crystal & space group & system & functional & V/N [Å³/atom] \\
\hline
In4P2AsSb & R3m & -0.8% biaxial strain in the (0001) plane & DFT (PBE) & 29.3 \\